Formula & Symmetry & Case & Functional & Remark & Cell volume per atom [Å³ per atom] \\
\hline
YLi₂Te₂F & Cmmm & - & DFT-PBE & - & 27 \\
MgSiAs₂ & Pna2₁ & - & PBE+D3(BJ) & - & 24 \\
cubic Laves phase Al₂La & Fd3̄m & - & CHGNet 0.3.0 (machine-learned potential) & - & 22 \\
ordered Hg₀.₁₂₅Zn₀.₈₇₅Se₀.₅S₀.₅ & Pm & biaxial ε∥ = -1%, (001) plane & PET-MAD-S 1.6 (machine-learned potential) & - & 22 \\
MoNi & P4/mmm & - & DFT-PBE & - & 13 \\
ordered Hf₀.₅Ti₀.₅Si₀.₅Ge₀.₅ & Pmm2 & at p = 4 GPa & MACE-MPA-0 (machine-learned potential) & doubtful & 16 \\
SiSn & I-4m2 & - & DFT-PBE & - & 22 \\
ordered Zr₀.₅Ti₀.₅S₁.₅Se₀.₅ & P3m1 & - & rev-vdW-DF2 & - & 21 \\
Bi₂CoMnV₂ & R3m & - & PBE+U & - & 18 \\
WHfLi₂O₆ & R3 & - & DFT-PBE & - & 11 \\
MgEu₂O₃ & Immm & biaxial ε∥ = -1.6%, (010) plane & DFT-PBEsol & - & 13 \\
ordered AlP₀.₅As₀.₅ & P4̄m2 & - & DFT (LDA) & - & 21 \\